Computed values

| formula | space group | case | functional | remark | result |
|---|---|---|---|---|---|
| Ta-Ru compound TaRu₂ | Cmmm | - | PBEsol | - | elastic-constant Debye temperature T_D 375.4 K |
| hafnium copper arsenide (Hf₂CuAs₄) | P-4m2 | - | MACE-MPA-0 (machine-learned potential) | - | average volume per atom 18.4 A^3/atom |
| MgAgAs-type GePtTi | - | uniaxial strain ∥ [110]: +1.5% | PBEsol | - | static dielectric constant 24.2 |
| vanadium molybdenum chromium oxide (VMo₂CrO₆) | R3 | - | HSE06 | - | formation enthalpy -1.68 eV/atom |
| HfSc2Ru3 | P4/mmm | - | MACE-MPA-0 (machine-learned potential) | - | lowest zone-center optical phonon frequency (negative if imaginary) 77.15 1/cm |
| Sc-Pt-Cu compound ScPtCu | Cmcm | - | PET-OMat-S (machine-learned potential) | - | G_H 47.62 GPa; Young's modulus (Voigt–Reuss–Hill average) 127.3 GPa; ν (Hill average) 0.337; longitudinal wave velocity of the polycrystalline aggregate 4.381 km s⁻¹; transverse elastic wave velocity in the polycrystal 2.174 km s⁻¹; elastic-constant Debye temperature T_D 284.3 K |
| hafnium aluminum silicide (HfAl₂Si) | I4/mmm | - | PBEsol | - | formation enthalpy -0.44 eV/atom |
| Pd2MgCu3 | P4/mmm | - | HSE06 | without LO-TO splitting | maximum zone-center phonon frequency (no LO-TO splitting) 270 1/cm |
| In2GaN3 | P-3m1 | -2% biaxial strain in the (0001) plane | GFN1-xTB (tight binding) | - | strain-induced change in total energy 6.862 meV per atom; average of the two in-plane principal stresses (tension taken as positive) -4.448 GPa |
| rubidium lanthanum indium chloride (RbLaIn₂Cl₆) | R3 | under biaxial strain of +0.8% in the (10-10) plane | PBEsol | - | static dielectric constant 12.1 |
| hafnium zirconium titanium sulfide (HfZrTiS₆) | P312 | - | HSEsol+SOC | - | theoretical E_g 1.26 eV |
| FeAl | Imma | +3% biaxial strain in the (001) plane | PET-OMat-S (machine-learned potential) | - | strain-induced change in total energy 15.43 meV per atom; average of the two in-plane principal stresses (tension taken as positive) 6.352 GPa |